Calculated properties

Q: What does transition-state theory with Eckart tunneling on ωB97M-V//ωB97X-D3(BJ) give for the gas-phase ligand exchange BCl3 + SiH3N(CH3)2 → BCl2N(CH3)2 + SiH3Cl (remark: not checked against measurements; overstated, as the saddle lies below the reactants)?
A: The log10 per-collision reaction probability (HPL, 100 °C) is -3.0, the log10 per-collision reaction probability (HPL, 200 °C) is -3.7, the log10 per-collision reaction probability (HPL, 300 °C) is -4.1 and the log10 per-collision reaction probability (HPL, 400 °C) is -4.4.

Q: What does DFT-r2SCAN give for the P–H complex (P_{Ge}–Hᵢ) in germanium (charge-state-specific ground-state geometry)?
A: The defect relaxation volume for q = 0 is 2.6 Å^3, the slope of the defect formation energy versus biaxial strain in the (001) plane (tensile positive) for charge state 0 is -15 meV/%, the minimum ∂E_form/∂ε over orientations, uniaxial tension along [110] with lateral relaxation, charge state 0 is -24 meV/% and the strain derivative of the defect formation energy for uniaxial stress along [110] (tensile strain positive), charge state 0, maximum over defect orientations is 9 meV/%.

Q: What does scalar-relativistic Hartree-Fock give for a neutral Zr atom interacting with a neutral Tl atom in vacuum (lowest state found, E(AB) − E(A) − E(B)) (remark: not checked against measurements)?
A: The interaction energy at a separation of 0.35 Å is 10901.2 eV, the interaction energy at a separation of 0.4 Å is 7511.8 eV, the interaction energy at a separation of 0.45 Å is 5255.1 eV, the interaction energy at a separation of 0.5 Å is 3751.9 eV, the interaction energy at a separation of 0.6 Å is 2062.5 eV and the interaction energy at a separation of 0.7 Å is 1213.3 eV.

Q: What does r2SCAN+rVV10 give for the 180° domain wall on (10-10) in wurtzite SiC (the zigzag inversion boundary IDB*, at +4% biaxial strain across the polar axis) (remark: not checked against measurements; small changes of the gap are unreliable)?
A: The calculated band-gap energy (of a single domain, on the supercell's k-mesh) is 2.57 eV, the calculated band-gap energy (with the walls, on the supercell's k-mesh) is 2.45 eV, the valence band edge relative to the single-domain value is 0.09 eV and the change in conduction band minimum from the single-domain value is -0.03 eV.

Task: estimate the HISS result for H_i in a-In-Ga-Zn-O (In:Ga:Zn = 2:1:2) (simulation cell of 161 atoms, sample ID 2, Fermi level at the conduction band bottom, energies vs. ½H₂) (remark: a learned potential made the glass; not checked against measurements).
Answer: min. E_f over sites (charge state +1) -1.22 eV and formation energy at the most stable site in charge state -1 (hydride only at charge -1) 0.31 eV

Q: What does RPBE give for Si on C's site in rock-salt TaC [Fm-3m] (remark: not checked against measurements)?
A: The isotropic elastic dipole (positive for lattice expansion) is 22.2 eV.

Task: estimate the HSE06 ΔSCF on r2SCAN+rVV10 geometries result for a C atom (bonded to 3 H and Si; one of 2 alike) of gaseous bis(dimethylamino)dimethylsilane (SiMe2(NMe2)2) (isolated-molecule calculation).
Answer: vacuum-referenced C 1s core-level binding energy calibrated against one experimental peak 289.60 eV and XPS chemical shift of C 1s vs. C bonded to 4 H in CH₄(g) -1.24 eV

Q: What does r2SCAN ΔSCF on r2SCAN+rVV10 geometries give for a surface Ni atom (bonded to 6 Al and 4 Ni, and to Mo of the adsorbate; 0.3 Å below the adsorbate-free surface's top heavy atom) beside intact adsorbed MoO2Cl2 on bare NiAl(110) (coverage 1.08 per nm²) (remark: its lab check passed, but had no case like this)?
A: The BE(Ni 2p3/2) relative to the Fermi edge with single-line experimental calibration is 853.46 eV, the ΔE_B(Ni 2p3/2) relative to the substrate line is 0.59 eV, the Ni 2p3/2 initial-state shift vs. the substrate line is 0.68 eV and the core-hole screening contribution to the Ni 2p3/2 BE shift relative to the substrate signal is -0.09 eV.